Simulation summary

An ordered alloy with Ni on 1 of 16 W sites in W (Im-3m) (neutral W15Ni cell of symmetry Pm-3m, in tension along [100], other stresses relaxed) was studied in r²SCAN, where its [010] lateral strain at a longitudinal tensile strain of 1% equals -0.3 %, its [010] lateral strain at a longitudinal tensile strain of 2.5% equals -0.7 %, its [010] lateral strain at a longitudinal tensile strain of 5% equals -1.5 %, its [010] lateral strain at a longitudinal tensile strain of 7.5% equals -2.2 %, its [010] lateral strain at a longitudinal tensile strain of 10% equals -3.0 % and its [010] lateral strain at a longitudinal tensile strain of 12.5% equals -3.9 %.
Within r²SCAN, CdS (P6_3mc) (wurtzite, uniaxial tension along [2-1-10], all other stress components relaxed) is found to have a [0001] lateral strain at a longitudinal tensile strain of 15% of -4.6 %, a [0001] lateral strain at a longitudinal tensile strain of 15.6% of -4.8 %, a [0001] lateral strain at a longitudinal tensile strain of 16.2% of -5.0 %, a [0001] lateral strain at a longitudinal tensile strain of 17.5% of -5.5 %, a [0001] lateral strain at a longitudinal tensile strain of 19.1% of -6.1 % and a [0001] lateral strain at a longitudinal tensile strain of 19.5% of -6.3 %.
AlRh (Pm-3m) (under [100] uniaxial tensile stress) was studied in r²SCAN, where its transverse strain ε⊥ orthogonal to [010] and the load under an applied tensile strain of 1% equals -0.3 %, its transverse strain ε⊥ orthogonal to [010] and the load under an applied tensile strain of 2.5% equals -0.8 %, its transverse strain ε⊥ orthogonal to [010] and the load under an applied tensile strain of 5% equals -1.7 %, its transverse strain ε⊥ orthogonal to [010] and the load under an applied tensile strain of 7.5% equals -2.5 %, its transverse strain ε⊥ orthogonal to [010] and the load under an applied tensile strain of 10% equals -3.2 % and its transverse strain ε⊥ orthogonal to [010] and the load under an applied tensile strain of 12.5% equals -3.9 %.
Within r²SCAN, NNb (Fm-3m) (relaxed [111] tensile loading at a fixed hydrostatic pressure of −2 GPa, stress and strain measured from equilibrium at that pressure) (remark: in r2SCAN the structure is unstable, or nearly so, even before it's strained) is found to have a transverse strain ε⊥ orthogonal to [1-10] and the load under an applied tensile strain of 15% of -5.3 %, a transverse strain ε⊥ orthogonal to [1-10] and the load under an applied tensile strain of 17.5% of -5.9 %, a transverse strain ε⊥ orthogonal to [1-10] and the load under an applied tensile strain of 20% of -6.4 %, a transverse strain ε⊥ orthogonal to [1-10] and the load under an applied tensile strain of 22.5% of -6.8 %, a transverse strain ε⊥ orthogonal to [1-10] and the load under an applied tensile strain of 25% of -7.2 % and a transverse strain ε⊥ orthogonal to [1-10] and the load under an applied tensile strain of 27.5% of -7.5 %.
TeZn (F-43m) (under [111] uniaxial tensile stress) was studied in r²SCAN, where its [1-10] lateral strain at a longitudinal tensile strain of 1% equals -0.2 %, its [1-10] lateral strain at a longitudinal tensile strain of 2.5% equals -0.5 %, its [1-10] lateral strain at a longitudinal tensile strain of 5% equals -1.0 %, its [1-10] lateral strain at a longitudinal tensile strain of 7.5% equals -1.4 %, its [1-10] lateral strain at a longitudinal tensile strain of 10% equals -1.6 % and its [1-10] lateral strain at a longitudinal tensile strain of 12.5% equals -1.8 %.
Within r²SCAN, AlN (F-43m) (under [110] uniaxial tensile stress) is found to have a [001] lateral strain at a longitudinal tensile strain of 15% of -12.1 %, a [001] lateral strain at a longitudinal tensile strain of 17.5% of -15.0 %, a [001] lateral strain at a longitudinal tensile strain of 18.6% of -16.3 % and a [001] lateral strain at a longitudinal tensile strain of 20% of -18.3 %.
AlNi3 (Pm-3m) (L1_2 phase, under uniaxial tensile stress along [111]) was studied in PBEsol (remark: past the first instability in PBEsol), where its transverse strain ε⊥ orthogonal to [1-10] and the load under an applied tensile strain of 12.5% equals -1.8 %, its transverse strain ε⊥ orthogonal to [1-10] and the load under an applied tensile strain of 15% equals -2.0 %, its transverse strain ε⊥ orthogonal to [1-10] and the load under an applied tensile strain of 17.5% equals -2.3 %, its transverse strain ε⊥ orthogonal to [1-10] and the load under an applied tensile strain of 20% equals -2.5 %, its transverse strain ε⊥ orthogonal to [1-10] and the load under an applied tensile strain of 22.5% equals -2.6 % and its transverse strain ε⊥ orthogonal to [1-10] and the load under an applied tensile strain of 25% equals -2.7 %.
AlCo (Pm-3m) (compressed along the [110] axis, cell otherwise free to relax) was studied in r²SCAN (remark: run without spin, though a magnetic state lies lower at the highest stress), where its ε_trans along [001] at ε_axial = −12% equals 9.8 %, its ε_trans along [001] at ε_axial = −13% equals 11.5 % and its ε_trans along [001] at ε_axial = −14% equals 13.1 %.
Within r²SCAN, BaO3Zr (Pm-3m) (cubic perovskite, uniaxial tension along [100], lateral stresses relaxed) (remark: past the first instability in r2SCAN) is found to have a [010] lateral strain at a longitudinal tensile strain of 5% of -1.0 %, a [010] lateral strain at a longitudinal tensile strain of 7.5% of -1.4 %, a [010] lateral strain at a longitudinal tensile strain of 10% of -1.8 %, a [010] lateral strain at a longitudinal tensile strain of 12.5% of -2.1 %, a [010] lateral strain at a longitudinal tensile strain of 15% of -2.4 % and a [010] lateral strain at a longitudinal tensile strain of 17.5% of -2.7 %.
Within r²SCAN, Al3Ti (I4/mmm) (D0₂₂, ideal tension in [100], relaxed transverse and shear stresses) is found to have a [010] lateral strain at a longitudinal tensile strain of 1% of -0.4 %, a [010] lateral strain at a longitudinal tensile strain of 2.5% of -1.0 %, a [010] lateral strain at a longitudinal tensile strain of 5% of -2.0 %, a [010] lateral strain at a longitudinal tensile strain of 7.5% of -3.0 %, a [010] lateral strain at a longitudinal tensile strain of 10% of -4.0 % and a [010] lateral strain at a longitudinal tensile strain of 12.5% of -5.8 %.
Cu (Fm-3m) (under [211] uniaxial tensile stress) was studied in r²SCAN (remark: past the first instability in r2SCAN), where its transverse strain ε⊥ orthogonal to [01-1] and the load under an applied tensile strain of 10% equals -2.9 %, its transverse strain ε⊥ orthogonal to [01-1] and the load under an applied tensile strain of 12.5% equals -3.9 %, its transverse strain ε⊥ orthogonal to [01-1] and the load under an applied tensile strain of 15% equals -4.9 %, its transverse strain ε⊥ orthogonal to [01-1] and the load under an applied tensile strain of 17.5% equals -6.1 %, its transverse strain ε⊥ orthogonal to [01-1] and the load under an applied tensile strain of 20% equals -7.2 % and its transverse strain ε⊥ orthogonal to [01-1] and the load under an applied tensile strain of 22.5% equals -8.4 %.
Within r²SCAN, RuSi (Pm-3m) (relaxed [111] tensile loading at a fixed hydrostatic pressure of −2 GPa, stress and strain measured from equilibrium at that pressure) is found to have a [1-10] lateral strain at a longitudinal tensile strain of 1% of -0.4 %, a [1-10] lateral strain at a longitudinal tensile strain of 2.5% of -0.9 % and a [1-10] lateral strain at a longitudinal tensile strain of 5% of -1.6 %.
AuSn (P63/mmc) (NiAs-type structure, in tension along [0001], other stresses relaxed) was studied in r²SCAN, where its [2-1-10] lateral strain at a longitudinal tensile strain of 1% equals -0.3 %, its [2-1-10] lateral strain at a longitudinal tensile strain of 2.5% equals -0.8 %, its [2-1-10] lateral strain at a longitudinal tensile strain of 5% equals -1.7 %, its [2-1-10] lateral strain at a longitudinal tensile strain of 6.2% equals -2.2 %, its [2-1-10] lateral strain at a longitudinal tensile strain of 6.6% equals -2.3 % and its [2-1-10] lateral strain at a longitudinal tensile strain of 7.5% equals -2.7 %.
Rh (Fm-3m) (under [221] uniaxial tensile stress) was studied in r²SCAN, where its transverse strain ε⊥ orthogonal to [1-10] and the load under an applied tensile strain of 1% equals -0.3 %, its transverse strain ε⊥ orthogonal to [1-10] and the load under an applied tensile strain of 2.5% equals -0.8 %, its transverse strain ε⊥ orthogonal to [1-10] and the load under an applied tensile strain of 5% equals -1.6 % and its transverse strain ε⊥ orthogonal to [1-10] and the load under an applied tensile strain of 7.5% equals -2.5 %.
Within r²SCAN, an ordered alloy with chromium at a site fraction x = 1/8 on the titanium sublattice of NTi (Fm-3m) (neutral Ti7CrN8 cell of symmetry Fm-3m, in tension along [100], other stresses relaxed) (remark: the structure may change to another form before the highest stress; the magnetic moment jumps along the path) is found to have a [010] lateral strain at a longitudinal tensile strain of 22.5% of -3.0 % and a [010] lateral strain at a longitudinal tensile strain of 25% of -3.2 %.
Within r²SCAN, OZn (P6_3mc) (wurtzite, [2-1-10] tension under constant 2 GPa hydrostatic tensile stress, other stress components relaxed, stress and strain relative to the hydrostatic state) is found to have a transverse strain ε⊥ orthogonal to [0001] and the load under an applied tensile strain of 1% of -0.5 %, a transverse strain ε⊥ orthogonal to [0001] and the load under an applied tensile strain of 2.5% of -1.2 %, a transverse strain ε⊥ orthogonal to [0001] and the load under an applied tensile strain of 5% of -2.4 %, a transverse strain ε⊥ orthogonal to [0001] and the load under an applied tensile strain of 7.5% of -3.5 %, a transverse strain ε⊥ orthogonal to [0001] and the load under an applied tensile strain of 10% of -4.8 % and a transverse strain ε⊥ orthogonal to [0001] and the load under an applied tensile strain of 12.5% of -6.2 %.
Within r²SCAN, NbC (Fm-3m) (in tension along [110], other stresses relaxed) (remark: past the first instability in r2SCAN) is found to have a [001] lateral strain at a longitudinal tensile strain of 10% of -1.6 %, a [001] lateral strain at a longitudinal tensile strain of 12.5% of -1.9 %, a [001] lateral strain at a longitudinal tensile strain of 15% of -2.4 %, a [001] lateral strain at a longitudinal tensile strain of 17.5% of -2.9 %, a [001] lateral strain at a longitudinal tensile strain of 20% of -3.3 % and a [001] lateral strain at a longitudinal tensile strain of 22.5% of -3.7 %.